Simulation summary

formula & symmetry & case & functional & remark & result \\
\hline
interstitial Ta atom in fluorinated silicate glass (SiOF) containing 7% F & - & Fermi level at mid-gap & PBEsol on r2SCAN geometries & not checked against measurements; the glass is a bond-switching model; no lower charge was tried & q of the most stable charge state 1 e \\
monoclinic HfO2 & P21/c & Sn on Hf's site next to Ti on Hf's site, charge -1, spin 1/2, about C1 symmetry, nucleus: Ti with 7 O at 2.02 to 2.28 Å, part of the defect and with the most spin & DD-PBE0 on HSE06 geometries & transition-metal guests' couplings missed their lab check; the orbital term is left out, and may be large & ⁴⁷Ti anisotropic hyperfine coupling b (A∥ = a + 2b) -17.7 MHz \\